Computed values

| Crystal | Case | Functional | Shortest O-Al bond distance [Å] | O-Al bond length (max) [Å] |
|---|---|---|---|---|
| bare, unpassivated (0001) surface of the α polymorph of Al2O3 | surface O atom (bonded to 3 Al; 0.1 Å below the surface's top heavy atom; one of 21 alike) | r2SCAN+rVV10 | 1.69 | 1.89 |